Computed values

r²SCAN+rVV10 gives Ta2WTe6 (space group C2/m) a B_0 of 40 GPa.